DFT results

## Mg-Ta-Rh compound MgTaRh2 (#139), (100) slab, 6.3 Å film
r2SCAN meta-GGA results
near-Fermi-level density of states (DOS, window half-width ≈ 0.2 eV): 0.875 states/eV per atom

## Pd-Au-Cu-Zn compound PdAu2Cu2Zn2 (#12), (001) slab, 18.8 Å film
vdW-DF3-opt2 results
near-Fermi-level density of states (DOS, window half-width ≈ 0.2 eV): 0.285 states/eV per atom

## Ru-Rh-Pt compound RuRh2Pt6 (#12), (100) slab, 8.2 Å film
r2SCAN+SOC results
near-Fermi-level density of states (DOS, window half-width ≈ 0.2 eV): 1.615 states/eV per atom

## barium copper phosphide (BaCu2P2) (#139), (100) slab, 7.9 Å film
vdW-DF2 results
remark: doubtful
near-Fermi-level density of states (DOS, window half-width ≈ 0.2 eV): 0.509 states/eV per atom

## calcium rhodium nitride (CaRhN) (#123), (110) slab, 5.0 Å film
r2SCAN+SOC results
near-Fermi-level density of states (DOS, window half-width ≈ 0.2 eV): 0.335 states/eV per atom

## LaRu2Si2N (I4/mmm)
SCAN+rVV10 results
near-Fermi-level density of states (DOS, window half-width ≈ 0.2 eV): 0.246 states/eV per atom

## SmH2 (Fm-3m), (110) surface, 9.6 Å film
DFT (PBEsol) results
near-Fermi-level density of states (DOS, window half-width ≈ 0.2 eV): 2.828 states/eV per atom
spin polarisation in the vicinity of the Fermi level: 96.15 %
maximum local spin moment: 5.375 μB

## strontium palladium gold silicide (SrPdAuSi2) (#119), (100) slab, 8.7 Å film
HSE06 hybrid DFT results
near-Fermi-level density of states (DOS, window half-width ≈ 0.2 eV): 0.465 states/eV per atom

## Ti-Nb compound TiNb5 (#65), (100) slab, 4.6 Å film
DFT (PBEsol) results
near-Fermi-level density of states (DOS, window half-width ≈ 0.2 eV): 1.468 states/eV per atom

## Fe-Pt compound FePt2 (#141), (001) slab, 23.0 Å film
DFT (PBEsol) results
near-Fermi-level density of states (DOS, window half-width ≈ 0.2 eV): 0.851 states/eV per atom
spin polarisation in the vicinity of the Fermi level: -28.07 %
maximum local spin moment: 3.316 μB

## platinum vanadium sulfide (PtV2S6) (#12), nanosheet, 1 layer
r2SCAN+D3(BJ) results
near-Fermi-level density of states (DOS, window half-width ≈ 0.2 eV): 0.182 states/eV per atom

## manganese germanide (Mn2Ge) (#189), (10-10) slab, 22.3 Å film
r2SCAN meta-GGA results
near-Fermi-level density of states (DOS, window half-width ≈ 0.2 eV): 0.496 states/eV per atom
spin polarisation in the vicinity of the Fermi level: -44.77 %
maximum local spin moment: 3.847 μB

## Sc-Nb-Co compound Sc4NbCo5 (#123), (110) slab, 8.7 Å film
HISS results
near-Fermi-level density of states (DOS, window half-width ≈ 0.2 eV): 0.325 states/eV per atom
spin polarisation in the vicinity of the Fermi level: 30.02 %
maximum local spin moment: 1.758 μB

## TiNi5 (Cmmm), (010) surface, 21.1 Å film
DFT (PBEsol) results
near-Fermi-level density of states (DOS, window half-width ≈ 0.2 eV): 1.075 states/eV per atom

## Hf3NbC2Si2 (#156)
r2SCAN+rVV10 results
near-Fermi-level density of states (DOS, window half-width ≈ 0.2 eV): 0.445 states/eV per atom

## VIrGa, (10-10) film, about 12 Å thick (on the ordered crystal's own axes), with In for the outermost Ga
DFT (PBEsol) results
near-Fermi-level density of states (DOS, window half-width ≈ 0.2 eV): 0.850 states/eV per atom